Q: What does DFT (r2SCAN) give for La2 S2 Te1 [P$\bar{3}$m1]?
A: The atomic volume is 30.5 Å^3/atom.

Q: What does r²SCAN+rVV10 give for CsLiCdTe2 [I-4m2]?
A: The atomic volume is 33.3 Å^3/atom.